First-principles data

ordered Sc₀.₂₅Al₀.₇₅N (Pm-3m) was studied in revTPSS (remark: doubtful: it includes the strain energy of another functional's geometry), where its ScN–AlN mixing energy (Fm-3m endmembers as reference) equals 182.1 meV/atom.
ordered Sc₀.₅Al₀.₅N (P4/mmm) was studied in r2SCAN (remark: doubtful: it includes the strain energy of another functional's geometry), where its ScN–AlN mixing energy (Fm-3m endmembers as reference) equals 199.4 meV/atom.